| compound | space group | system | method | remark | ε_s |
|---|---|---|---|---|---|
| monoclinic Lu2BiAsO8 | C2, #5 | ε_biax = -1.2% in the (001) plane | DFT-PBEsol | - | 18.7 |
| monoclinic NaIn2Cl3 | C2/m, #12 | - | DFT-PBEsol | - | 25.4 |
| orthorhombic KCuS | Cmcm, #63 | - | DFT (r2SCAN) | - | 5.6 |
| monoclinic Mg2Sn2Se3Te | Cm, #8 | ε_biax = -1% in the (100) plane | DFT-PBEsol | doubtful | 69.5 |
| Cu2ZnSiS4 | Pmn21 | at 2.5 GPa | DFT-PBEsol | - | 9.5 |
| orthorhombic gallium vanadate | Cmcm, #63 | - | DFT-PBEsol | - | 10.9 |
| wurtzite-derived zinc silicon nitride | - | - | DFT-PBEsol | - | 9.8 |
| Cd2SeTe | P3m1 | - | r²SCAN+D3(BJ) | doubtful | 10.2 |
| rhombohedral Zn2Al3GaO8 | R-3m, #166 | - | DFT (r2SCAN) | - | 9.1 |
| orthorhombic K4SiGeAs4 | I222, #23 | - | DFT-PBEsol | doubtful | 11.8 |
| Li2BeGeSe4 | I-4 | on the lattice of Li2BeSiSe4 | DFT-PBEsol | - | 8.6 |
| orthorhombic YGaAl2N4 | Pmm2, #25 | - | r²SCAN+D3(BJ)-ATM | - | 10.4 |